Calculated properties

HSE predicts that VMgO$_{3}$ [No. 63] has a phonon mean free path at 50% cumulative lattice thermal conductivity at 600 K (BTE, HSE06) of 27.6 nm and a fraction of the scattering of heat-carrying phonons arising from four-phonon (4ph) processes in an HSE06 Boltzmann transport calculation at 600 K of 30.2 %.